Crystal	Space group	Method	Remark	Mixing enthalpy with respect to I4/mmm PtB and I4/mmm AuB [meV/atom]
PtAuB2	F222	RPA@r2SCAN	doubtful: the cell and its end members may not have kept one structure	71.56